Simulation summary

[r2SCAN meta-GGA] the (11-22)[1-100] symmetric tilt grain boundary in hcp Os: shortest Os-Os distance = 2.55 Å